DFT results

Compound & Symmetry & Method & Calculated band gap [eV] \\
\hline
orthorhombic La2Ni2Ga3Al & Cmmm & PW91 & 0.00 \\